r²SCAN predicts that tetragonal Mg3 Pd1 Rh2 (space group P4/mmm, No. 123) has an imaginary part of the interband dielectric function at 0.5 eV of 62, an imaginary part of the interband dielectric function at 0.75 eV of 29, an imaginary part of the interband dielectric function at 1 eV of 22, an imaginary part of the interband dielectric function at 1.25 eV of 21, an imaginary part of the interband dielectric function at 1.5 eV of 20 and an imaginary part of the interband dielectric function at 2 eV of 15.